Simulation summary

Q: What does r2SCAN meta-GGA give for RbVF3 in P6_3/mmc?
A: The max. atomic moment is 2.14 μB, the saturation magnetization is 0.00 T and the energy advantage of parallel spin alignment over the best alternative arrangement is -180 meV per magnetic atom.

Q: What does r2SCAN meta-GGA give for BaSr2RhO5 in Immm?
A: The max. atomic moment is 0.42 μB, the saturation magnetization is 0.00 T and the energy advantage of parallel spin alignment over the best alternative arrangement is -3 meV per magnetic atom.